Simulation summary

Calculations on the Al7GaGd8O24(1 -1 0) surface (No. 2) with DFT-r2SCAN yield a surface energy σ of 1.6 J/m^2.
Calculations on As3CoMn3Ru2 (No. 38) with DFT-r2SCAN yield a calculated density of 8.46 g/cm³, a formation energy with respect to competing phases of 30 meV/atom, a cohesive energy (E_coh) of 4.30 eV per atom and a density of states at the Fermi energy of 0.38 per eV per atom.
Calculations on As3Ge3K (No. 55) with DFT-r2SCAN yield a magnetization M of 0.0 μB per atom.
With r2SCAN+rVV10, we obtain for F6PdZr (No. 148) a maximum magnetic moment on an individual atom of 1.46 Bohr magnetons, a saturation magnetization of 0.00 T and an energy of the lowest non-ferromagnetic order relative to the ferromagnetic state of -5 meV per magnetic atom.
With DFT-r2SCAN, we obtain for Hf2ZrB6 (P6/mmm) a modulus of rigidity of 249 GPa and a Young modulus of 561 GPa.
With DFT-r2SCAN, we obtain for Li18O36PtTa17 (No. 156) a ΔHf of -2.5 eV per atom.
With DFT-HSE06, we obtain for Ba4Sb3 (No. 220) a calculated band gap of 0.0 eV.
With r2SCAN+rVV10, we obtain for As2Ce3Sb (No. 71) (remark: the magnetic order is undecided) a maximum magnetic moment on an individual atom of 0.97 Bohr magnetons, a saturation magnetization of 0.00 T, a magnitude of the spin polarisation P at the Fermi energy of 0.00 % and an energy of the lowest non-ferromagnetic order relative to the ferromagnetic state of -1 meV per magnetic atom.